Computed values

crystal, space group, method, result, experimental value
Ag4InZn, C2/m, DFT (r2SCAN), shear modulus 25.4 GPa; E 69.9 GPa; ν 0.37; calculated density 9.64 g cm⁻³; hydrostatic bulk modulus 93.1 GPa; Ranganathan–Ostoja-Starzewski anisotropy index 6.3, -
C16H22N10O10, P-1, r2SCAN+rVV10, theoretical E_g (direct) 2.91 eV, -
Ti3W, Cmcm, DFT (r2SCAN), magnetic moment per atom 0.00 μB/atom, -
Pd2S3, Pmmn, r2SCAN+rVV10, band gap pressure coefficient -67.9 meV/GPa; theoretical bandgap volume deformation potential α_V 1.87 eV; theoretical V(∂E_g^dir/∂V) 2.71 eV; hydrostatic bulk modulus 27.6 GPa, -
AuGaV4, Cmmm, DFT (r2SCAN), electric field gradient (EFG) V_zz at gallium nuclei -6.71 ×10²¹ V/m²; Ga quadrupolar asymmetry parameter η_Q 0.23; absolute value of the nuclear quadrupole coupling constant of gallium 27.7 MHz; highest Ga NQR frequency 14.0 MHz, -
ScGa, Cmmm, DFT (r2SCAN), Sc 3d orbital occupancy per atom 1.9; mean energy of the filled scandium 3d states measured from the Fermi level -1.77 eV; Ga 4s orbital occupancy per atom 1.2; mean energy of the filled gallium 4s states measured from the Fermi level -6.65 eV; Ga 4p orbital occupancy per atom 2.4; mean energy of the filled gallium 4p states measured from the Fermi level -2.64 eV, -
type-II clathrate germanium, -, DFT (r2SCAN), m_e* (DOS) 0.48 m0; electron effective density of states (Nc) at 300 K 8.4e+18 cm^-3; energy separation between the two lowest conduction bands 0.80 eV; hole mass 0.49 m0; valence-band density-of-states effective mass 1.6 m0; N_v at 300 K 5.1e+19 cm^-3, "Ge (diamond, Fd-3m): hole mass = 0.37 m_e (300 K)"
AgMnSnTe3, P21/m, r2SCAN+rVV10, on-site magnetic moment m_Mn 4.13 Bohr magnetons, -
CoHfPdZn, F-43m, DFT (r2SCAN), maximum sphere-projected spin moment 1.51 Bohr magnetons, -
Mo5Rh6W, Cmmm, DFT (r2SCAN), average volume per atom 14.5 Å^3/atom, -
La8NiIr3Au4, R-3m, DFT (r2SCAN), width of the hyperbolic frequency range 0.00 eV; interband ε_2 averaged over 800–2500 nm 27, -
Mo2NiRh6, C2/m, DFT (r2SCAN), Mo-4d N(E_F) per eV per Mo atom 0.87; Ni-3d N(E_F) per eV per Ni atom 1.22; Rh-4d N(E_F) per eV per Rh atom 0.82, -